First-principles data

- low quartz (SiO$_2$), aluminum at the silicon position adjacent to carbon at the silicon position, charge -1, atom: C with 4 O at 1.32 to 1.43 Å, part of the defect: PBEsol ΔSCF on r²SCAN geometries (remark: such values missed their lab check) C 1s XPS chemical shift vs. C on the Si site (q = 0) -1.42 eV
- bare W(110), C atom (bonded to H and 2 C) of intact adsorbed RuCp2, coverage 0.88 per nm²: r²SCAN+rVV10 (remark: partly dissociated, with a bond stretched by over 18%) bonded C–H distance 1.08 Å, d$_{min}$(C–C) 1.41 Å, length of the longest carbon–carbon bond 1.48 Å, z − z(top heavy atom of the adsorbate-free surface) 2.7 Å